compound & symmetry & system & theory & result \\
\hline
Nb5 Ni2 & I4/mmm, no. 139 & at 16 GPa & HSE06 & computed energy gap 0.00 eV \\
Ga5 Sn2 & C2/m, no. 12 & - & PET-OMAD-S (machine-learned potential) & volume per atom 20.5 Å³/atom \\